Calculated properties

| Compound | Space group | Functional | Direction-averaged hole mass m_h (harmonic mean) [m0] |
|---|---|---|---|
| Ga2AlP2N | Cm | rSCAN | 0.483 |